Calculated properties

Q: What does HISS give for B(i) in m-hafnium dioxide (total spin moment of 1 μB in the 0 charge state and 0 μB in the -1 charge state) (remark: one charge is never the lowest (negative U); such values missed their lab check)?
A: The energy released on relaxing charge state 0 from the equilibrium geometry of charge state -1 to its own is 1.67 eV and the energy released on relaxing charge state -1 from the equilibrium geometry of charge state 0 to its own is 1.29 eV.